DFT results

PBEsol on HSE06 geometries gives the O self-interstitial paired with Ge at the Zr position in m-zirconium dioxide (charge +1, spin 1/2, about C1 symmetry, nucleus: O with 3 Zr at 2.05 to 2.15 Å, 2.98 Å from the atom with the most spin) a ¹⁷O hyperfine coupling (A_xx + A_yy + A_zz)/3 of -7.05 MHz, an axial component of the ¹⁷O hyperfine tensor, (A∥ − A_iso)/2 of -9.19 MHz, a C_Q(¹⁷O) of 1.55 MHz and a spin-up minus spin-down electron count in the atom's Voronoi cell of 0.058 electrons.
rev-vdW-DF2 gives an ordered monolayer of the aminosilane C12H29NSi (O-H* + R-SiMe2(NMe2) → O-SiMe2R* + HNMe2, R = octyl) on Si(111), with one OH on each top Si atom (3.13 molecules per nm², 2 per cell) (remark: includes a rearrangement of the surface) a count of tail torsion angles in the gauche state of 0 per cell, a mean number of adsorbate–substrate bonds of 1 per molecule and a mean bond length between adsorbate Si and surface O of 1.67 Å.
DD-r2SCAN + one-dimensional multiphonon theory with HSE06 coupling predicts that Fe on Ge's site in rutile GeO2 (P42/mnm) (net spin 2 μB at charge 0 and 3 μB at charge -1, in a metastable form at charge -1) (remark: a lower electronic state was found; other routes probably dominate; such values missed their lab check badly, and real capture can be far faster) has a σ_p(T = 300 K) for direct multiphonon capture of a hole at a defect of charge -1 of 6.8e-22 cm².
rev-vdW-DF2 predicts that decomposition of adsorbed CHCHCCHCH to adsorbed CHCHCCH and adsorbed CH on the Ir(100) surface (remark: this method missed its lab check) has an intrinsic activation energy of the surface step, from the adsorbed reactant of 1.41 eV.
PBEsol on HSE06 geometries gives Li at the Al position paired with B at the Al position in aluminum nitride (AlN) (charge 0, spin 1, about C1 symmetry, nucleus: B with 4 N at 1.61 to 1.66 Å, part of the defect, 1.61 Å from the atom with the most spin) an isotropic hyperfine parameter a for ¹¹B of -8.44 MHz, an A_dip(¹¹B) (A∥ = A_iso + 2A_dip) of 0.91 MHz, a ¹¹B nuclear quadrupole coupling eQV_zz/h of 0.30 MHz and a spin-up minus spin-down electron count in the atom's Voronoi cell of -0.006 electrons.
PBEsol + harmonic transition-state theory on rescaled r2SCAN geometries and vibrations predicts that interstitial Cl (Cl_i) diffusion in iridium oxide (IrO2) (P42/mnm) (Cl replacing O at rest, the O atom expelled, slowest in-plane direction of (001)) (remark: not checked against measurements; one saddle of the network is mostly a move of host atoms, with an assumed prefactor; an unconverged hop may be higher; a lower path may have been missed; most of the impurity would be trapped at vacancies, so a measured diffusivity would be lower; reaching this path from the most stable site may cost more) has a common logarithm of the diffusion constant in m² s⁻¹ at 100 °C of -17.5, a common logarithm of the diffusion constant in m² s⁻¹ at 400 °C of -13.2, a common logarithm of the diffusion constant in m² s⁻¹ at 800 °C of -11.3, an Arrhenius activation energy E_a of diffusion at 400 °C of 0.71 eV and a log10 of the diffusion pre-exponential factor D_0 (m²/s) at 400 °C of -7.9.
r2SCAN with HSE06 band edges predicts that K on Ga's site in α-Ga2O3 (R-3c) (in the growth that favours it most, with chemical potentials relative to the elements of -2.65 eV for K and -3.53 eV for Ga) (remark: not converged with the cell's size; not checked against measurements) has a formation energy (charge -2, Fermi level at VBM) of 10.22 eV.
TASK on r2SCAN geometries predicts that InGaZnO4 (R3m) containing 3.1×10²¹ cm⁻³ of Sn_Zn defects (25% of Zn sites) (Ga and Zn on separate crystal planes, periodically arranged neutral dopants, cell fixed to the undoped r2SCAN one, site point group m, spin-orbit interaction omitted) (remark: not checked against measurements; the host is distorted throughout the cell; another form is close in energy, and other methods may prefer it; the conduction band edge is ill-defined) has a shift with doping of the lowest-lying state of the split conduction band minimum (CBM) of -1.258 eV, a spectral weight of the lowest CBM-derived level of 60 %, a change in energy on doping of the second-lowest level arising from the conduction band edge splitting of 1.237 eV and an unfolding weight of the second CBM sublevel in order of increasing energy of 36 %.
ωB97X-D3(BJ) predicts that the transition state of the gas-phase protolysis TaCp(CO)4 + PH3 → Ta(PH2)(CO)4 + CpH (singlet path) has a magnitude of the imaginary vibrational frequency of 1112 cm^-1 and a Hirshfeld charge of the first reactant fragment of -0.02 e.
HSE gives near-interfacial In_i defect in an a-HfO2/a-In3GaZn2O8 stack (depth 0.7 Å in amorphous In3GaZn2O8 measured from interface 1, 5 O bonds in the +3 charge state, 1 Hf + 3 O + 1 Zn bonds in the +1 charge state) (remark: one site in one model; a metastable level; the glass itself may hold the carrier; this method missed its lab check; includes rebonding) a vertical trap level E_T − E_V(a-In3GaZn2O8) for charge +2 → +1 of 2.64 eV, a structural relaxation energy after vertical charging, q = +2 to q = +1 of 0.84 eV, a vertical trap level E_T − E_V(a-In3GaZn2O8) for charge +1 → +2 of 0.82 eV, a structural relaxation energy after vertical charging, q = +1 to q = +2 of 0.98 eV and a configuration coordinate displacement ΔQ for the +2/+1 transition of 5.8 amu^½ Å.
RPBE//rev-vdW-DF2 predicts that the reaction Cu(hfac)(vtms)* + H* → Cu(vtms)* + Hhfac* on Cu(111) (Hhfac: hexafluoroacetylacetone (enol), hfac: hexafluoroacetylacetonate, vtms: vinyltrimethylsilane, SiC5H12) (remark: the saddle is only one stage's, and another may be higher; DFT didn't follow the whole path) has an E_a relative to separately adsorbed reactants of 0.80 eV.
RPBE predicts that a regular Hf-O bond near the o-Hf0.5Zr0.5O2(100)/a-SiO2 interface (0.2 Å into the orthorhombic Hf0.5Zr0.5O2 from interface 1, total charge 0, reaction: among the atoms of Hf-O + HF, a step that breaks Zr-O, Hf-O, Hf-O, Hf-O, Si-O and F-H and forms Zr-O, Hf-O, Hf-O, Si-F and O-H) (remark: one path at one site in one model; an end point may not be fully relaxed; the path dips below its end; not checked against measurements) has a ΔE = E_final − E_initial of -0.43 eV.
HSE06+D3(BJ) predicts that an S vacancy with added N near the interface of amorphous HfO2 on monolayer WS2 (1.5 Å from interface 1, on the WS2 monolayer side) (remark: one site in one model; this method missed its lab check) has an isotropic N-14 hyperfine coupling constant of the atom with the largest spin density, charge state 0 of 35.6 MHz.
harmonic transition-state theory on r2SCAN+rVV10//rev-vdW-DF2 predicts that the reaction Mo((CH3)3CN)2(N(CH3)2)2* → Mo((CH3)3CN)2(CH3NCH2)(N(CH3)2)* + H* on Mo(110) precovered with 2.3 (CH3)3CN per nm² (1.75 nm² cell) (remark: the same calculation in rev-vdW-DF2 missed its lab check on clean surfaces' barriers; may be too fast, as any rise to the separated fragments isn't counted) has a lg(k_fwd/s⁻¹) at 200 °C of 8.3, a lg(k_fwd/s⁻¹) at 300 °C of 9.0 and a lg(k_fwd/s⁻¹) at 400 °C of 9.6.
r2SCAN+rVV10 gives Bi3 cluster on freestanding monolayer MoS2 with one in 16 top S atoms missing (most stable configuration found, no reaction with the surface) (remark: this method missed its lab check; each separated part has a vacancy of its own) an energy released per atom when isolated adatoms aggregate into the cluster (positive if exothermic) of -0.88 eV and an energy cost of splitting off one atom as an isolated adatom of -0.67 eV.
r2SCAN+rVV10 gives the etch step (*N)2SiF2 + PF5(g) → (*N)SiF3 + *N(PF4) (PF5 breaking the Si-N back bond; once the site has reacted with 1 HF; the site also has a dative bond to *NH2) on β-Si3N4(0001) with 6.0 NH2 and 6.0 NH per nm² (1.50 nm² cell) (remark: charges from the smooth valence density) a total Bader charge of the atoms that came from the gas (after the step, with any gaseous product gone) of -0.36 e.
r2SCAN ΔSCF on r2SCAN+rVV10 geometries gives a C atom (bonded to 3 H and O; one of 3 alike) of intact adsorbed Si(nPr)(OMe)3 on dried a-SiO2 slab with a free OH coverage of 1.4 nm⁻² and strained Si exposed at the surface (adsorption density 0.69 nm⁻²) (remark: not checked against measurements; one small patch, and a learned potential made the glass; the surface is metastable, as it has a lower form) a core-level C 1s binding-energy shift (relative to C bonded to 3 H and O in gaseous Si(nPr)(OMe)3, a mean over 3 such atoms) of 0.69 eV, an initial-state part of the C 1s shift (relative to C bonded to 3 H and O in gaseous Si(nPr)(OMe)3, a mean over 3 such atoms) of 1.45 eV and a final-state (screening) part of the C 1s shift (relative to C bonded to 3 H and O in gaseous Si(nPr)(OMe)3, a mean over 3 such atoms) of -0.76 eV.
HSE06 on r2SCAN geometries gives a Ga atom (neighbours O at 1.83, 1.85, 1.86 and 2.01 Å; nearest metal Zn at 3.15 Å; 3.86 Å from the defect) at an O vacancy (charge +2; the missing O was bonded to 1 Ga and 2 Zn; nearest metals Ga at 1.9 Å, Zn at 2.6 Å, Zn at 3.0 Å, Ga at 3.0 Å and Zn at 3.6 Å) in amorphous Ga-Zn oxide (Ga:Zn = 1:2) (remark: such values missed their lab check; a learned potential made the glass) a nuclear quadrupole coupling constant C_Q of ⁷¹Ga of 25.9 MHz and an EFG tensor asymmetry of 0.32.
harmonic transition-state theory on RPBE//rev-vdW-DF2 predicts that the reaction ZrHF3* + H* → ZrF3* + H2* on Al-terminated D023-ZrAl3(110) (remark: the saddle is mainly another motion than the bond's breaking) has a log₁₀(k_1/s⁻¹), forward step, per site with θ = 1 for each adsorbed reactant, T = 200 °C of 1.8, a log₁₀(k_1/s⁻¹), forward step, per site with θ = 1 for each adsorbed reactant, T = 300 °C of 4.2, a log₁₀(k_1/s⁻¹), forward step, per site with θ = 1 for each adsorbed reactant, T = 400 °C of 5.8 and a lg(k_rev/s⁻¹) at 300 °C, site-normalised, unit coverages of 6.5.
RPBE on r2SCAN geometries predicts that amorphous Cu50Zr50 with one Zr atom replaced by La (average over sites) (remark: not checked against measurements; a learned potential made the glass; only 1 site gave a value) has a substitution energy relative to bulk La and bulk Zr of 0.71 eV.
rev-vdW-DF2 predicts that the dissociation of adsorbed acac into adsorbed CH3C(O)CHC(CH2)O and H on Rh(100) (acac: acetylacetonate) (remark: this method missed its lab check) has an intrinsic activation energy of the surface step, from the adsorbed reactant of 0.29 eV.
HSE06-D3(BJ)//r2SCAN+rVV10 predicts that the reaction AsH3(g) → AsH2* + H* (dissociative adsorption; AsH2 goes to the Ga atom and H to the As atom) at two bonded surface atoms (bare Ga and bare As) on clean (110) surface of In0.5Ga0.5As (in-plane supercell area 1.46 nm²) (remark: r2SCAN+rVV10 missed its lab check on barriers; one random arrangement of the alloy) has an activation barrier relative to the adsorbed state of 1.20 eV, a transition-state energy relative to the separated reactants of 0.43 eV and an E_a,rev of 0.84 eV.
DD-RSH-CAM + a hydrogenic model with r2SCAN's band mass gives Bi on Zn's site in MgZnO2 (Pmc21) (an ordered alloy) (remark: spin-orbit coupling matters here, and is left out; the host's gap may be too wide) a (+/0) CTL above the VBM of 5.65 eV and a donor ionization energy (+/0) of 0.08 eV.
r2SCAN+rVV10//rev-vdW-DF2 predicts that adsorbed CH3CCHC(CH2)O on Ni–Si-terminated NiSi(010) (lattice constants ordered b < a < c) (remark: the same calculation in rev-vdW-DF2 missed its lab check) has a formation energy taking CH4(g), H2O(g) and H2(g) as reference states of 3.72 eV.
r2SCAN ΔSCF predicts that an N atom (bonded to 6 Ti at 2.11 to 2.27 Å; bonded to the added Ti; in the electrode's outer plane) at Ti on Al's site (2.2 Å into the amorphous Al2O3 from the electrode's outer plane) in a stack of TiN(001)/amorphous Al2O3/TiN(001) with an excess of 5.2 O atoms nm⁻² (remark: atoms' shifts narrowly missed their lab check; one small model of the interface; the stack has a lower, rebuilt form) has a Fermi-level-referenced N 1s binding energy (calibrated with one measured line) of 396.68 eV and a N 1s CLS vs. the average BE in the defect-free electrode interior of -0.61 eV.
HSE predicts that B at the Ga position paired with an As-on-Ga antisite in gallium arsenide (GaAs) (charge +1, spin 1/2, about Cs symmetry, nucleus: Ga with 4 As at 2.45 to 2.49 Å, 5.72 Å from the atom with the most spin) has a spin-up minus spin-down electron count in the atom's Voronoi cell of 0.022 electrons, a s-orbital spin population in the atom's PAW sphere of 0.007 electrons and a p-projected spin magnetization within the atom's PAW sphere of 0.012 electrons.
optB86b-vdW on r2SCAN geometries gives vacancy-mediated migration of Cd in RuTi (Pm-3m) (at a Ti lattice site with a paired Ti vacancy, rich limits bounded by the pure elements or by spontaneously forming vacancies, no competing compounds included) (remark: the same calculation in r2SCAN missed its lab check; may not be converged with the cell's size; an upper bound; diffusion in real samples may be far faster) an activation energy for diffusion including vacancy formation in the ruthenium-rich limit of 4.76 eV and an activation energy for diffusion including vacancy formation in the titanium-rich limit of 6.28 eV.
LDA gives Mg-doped wurtzite ZnS with Mg on 33.3% of cation sites (unstressed single-domain crystal, disorder represented by a single Zn32Mg16S48 quasirandom cell) (remark: not checked against measurements) a 33 component of the piezoelectric stress tensor e of 0.38 C m⁻², a 31 component of the piezoelectric stress tensor e of -0.22 C m⁻², a 15 component of the piezoelectric stress tensor e of -0.16 C m⁻² and an effective thin-film piezoelectric coefficient e31,f of -0.37 C m⁻².
ωB97X-D3(BJ) predicts that gaseous LaPhCl2 (name: dichloro(phenyl)lanthanum) has a distance between the central La atom and a coordinating C atom of 2.431 Å, a distance between the central La atom and a coordinating Cl atom of 2.608 Å, a smallest angle subtended at lanthanum by its carbon and chlorine neighbours of 114 degrees, a maximum C-La-Cl angle of 116 degrees and a Cl–La–Cl angle of 121 degrees.
TASK predicts that a Si vacancy with added 4 H near the interface of Si3N4 on Si(001) (in the silicon, 1.2 Å away from interface 1) (remark: one site in one model; shallow levels aren't counted) has a stable defect charge state q from VBM to CBM of Si of 0.00 e.
HISS + one-dimensional multiphonon theory with HSE06 coupling gives a Ti vacancy in rutile (titanium dioxide) (total magnetic moment 0 μB for q = -2 and 1 μB for q = -3, metastable configuration at q = -3) (remark: one charge is never the lowest (negative U); depends on the cell's size; from an extrapolated curve; such values missed their lab check badly, and real capture can be far faster) a direct MPE electron capture cross section at 300 K (initial charge -2) of 9.1e-15 cm².
r²SCAN predicts that O-doped 3C-SiC (F-43m, 7.6×10²⁰ cm⁻³, 1.56% of Si sites substituted) (periodic dopants (q = 0, site sym. mm2), undoped r2SCAN cell, w/o SOC) (remark: not checked against measurements) has a valence-band shift ΔE_v relative to the undoped crystal, aligned at the host cores of 0.014 eV, a spectral weight P_Km(k) of the valence band edge state of 89 %, an O contribution to the valence band maximum of 3.3 %, a spin splitting at the top of the valence band (E_minority − E_majority) of 0.023 eV, a ΔE_C on doping (host-core aligned) of 0.093 eV and a fraction of spectral weight preserved at the conduction band edge of 95 %.